crystal; symmetry; case; method; remark; surface energy [J/m²]
B31 NiSi(001) surface; -; 13.8 Å thick film; PBEsol; -; 2.14
NiTiZrSi₃(010) surface; Amm2; 3.7 Å thick film; r²SCAN; doubtful: it includes the strain energy of another functional's geometry; 1.61